{"compound": "model SiOCH: methylated a-SiO2, 2.8 Si-CH3 nm⁻², 1.4 OH nm⁻²", "system": "RuO4 adsorbed, 1.45 nm² cell", "method": "transition-state theory on ωB97M-V//r2SCAN+rVV10", "remark": "not checked against measurements; a lower, reacted state exists; one patch of a glass that a learned potential made; the slab may have a lower form", "k_B T² d ln k_des/dT for molecular desorption at 250 °C [eV]": 0.47, "base-10 logarithm of the rate constant for desorption of the intact molecule in s⁻¹ at 150 °C": 9.8, "base-10 logarithm of the rate constant for desorption of the intact molecule in s⁻¹ at 250 °C": 10.9, "base-10 logarithm of the rate constant for desorption of the intact molecule in s⁻¹ at 350 °C": 11.6, "base-10 logarithm of the rate constant for desorption of the intact molecule in s⁻¹ at 450 °C": 12.1}